First-principles data

When an O vacancy with added H near the interface of SiO2 on the polar faces of 4H-SiC (0.9 Å into the amorphous SiO2 from interface 1, the Si face, (0001), of 4H-SiC against SiO2) is calculated with r2SCAN (remark: one site in one model; the passivant doesn't stay bonded at the defect; the same calculation in HSE06 missed its lab check), the +1/0 CTL referenced to the 4H-SiC VBM is 1.14 eV and the 0/-1 CTL referenced to the 4H-SiC VBM is 2.17 eV.